DFT results

PET-OMAD-S (machine-learned potential) predicts that Hf3Ga3Al2 [Pmmm] has a cell volume per atom of 17.4 A^3/atom. HSE06 hybrid DFT gives Ti3Al (trititanium aluminide) [P63/mmc, no. 194] (+1% biaxial strain in the (11-20) plane, other dimensions held) a strain energy of 3.108 meV atom⁻¹ and an average of the two in-plane principal stresses (tension taken as positive) of 2.743 GPa. DFT (PBEsol) predicts that BaLaNSe [Pca21, no. 29] has a hole eff. mass (directional harmonic avg.) of 1.556 m_0. MACE-MPA-0 (machine-learned potential) gives CoNi3Fe4 [R3m] a lowest Γ-point phonon frequency excluding acoustic modes (imaginary reported as negative) of 39.41 cm^-1. r²SCAN+D3(BJ) gives ScSF [Pmmn, no. 59] a cell volume per atom of 18.5 A^3/atom. optB88-vdW gives ZrSnSe2Te2 [P-3m1, no. 164] (on the lattice of ZrPtSe2Te2) a density of electronic states g(E) within roughly 0.2 eV on either side of the Fermi level of 0.316 states/eV per atom. r2SCAN meta-GGA gives NiPt3Te4 [Fmmm, no. 69] a formation energy from the elements of -0.24 eV atom⁻¹. HSE06 hybrid DFT gives CdMn2O4 (cadmium manganite) [Imma, no. 74] a theoretical band gap of 1.62 eV. r²SCAN+D3(BJ) gives BiS2 [C2/m] (+1.6% uniaxial strain along [001], other dimensions held) a mean nearest-neighbour (NN) spacing of 2.429 Å, a shortest bond length from Bi to its first coordination sphere of 2.607 Å and a distance from Bi to its farthest first-shell neighbor of 3.431 Å. HSE06 hybrid DFT gives Nb11Cr [Cmmm, no. 65] a formation energy from the elements of 0.13 eV atom⁻¹. PET-OMat-S (machine-learned potential) gives In4Al3P6Sb [R3m, no. 160] (remark: without LO-TO splitting) a highest-frequency Γ mode without LO–TO splitting of 432 cm^-1. r2SCAN meta-GGA gives RhSnTe [P21/c, no. 14] a median photon energy of the optical transitions of 2.269 eV. r2SCAN meta-GGA gives ZnInSbTe [R3m] (on the lattice of ZnInAsTe) an electron band mass of 0.12 m_0. rVV10 gives W3ZrS6Te2 [Imm2, no. 44] a cell volume per atom of 21.7 A^3/atom. PBEsol+DMFT predicts that VFeCoGa [F-43m, no. 216] (-0.8% uniaxial strain along [001]) has a maximum long-time d-shell magnetic moment in the paramagnetic phase of 0.518 Bohr magnetons, a maximum equal-time d-shell moment of 1.776 Bohr magnetons and a quasi-particle mass in units of the bare band mass of 1.762. PET-OMat-S (machine-learned potential) predicts that UAg2Si2 [I4/mmm, no. 139] has a compression modulus of 103 GPa.